Compound & Space group & Method & Result \\
\hline
orthorhombic YRhIr₂B₂ & Cmmm & r²SCAN & field gradient's asymmetry (Rh) 0.59; field gradient Vzz (Ir) 18.4 ×10²¹ V/m²; field gradient's asymmetry (Ir) 0.66 \\
Rh4Ir4Pt5 & I4/m & r²SCAN & field gradient's asymmetry (Rh) 0.16; field gradient Vzz (Ir) -0.97 ×10²¹ V/m²; field gradient's asymmetry (Ir) 0.53; quadrupole coupling size (Ir) 19.1 MHz; highest NQR line (Ir) 10.0 MHz \\
tetragonal Rb₂AuF₄ & P4/mmm & r²SCAN & field gradient's asymmetry (Rb) 0.28; field gradient Vzz (Au) 22.7 ×10²¹ V/m²; field gradient's asymmetry (Au) 0.00 \\
rhombohedral Sr₂P & R3̄m & r²SCAN+rVV10 & field gradient's asymmetry (Sr) 0.00; field gradient's asymmetry (P) 0.00 \\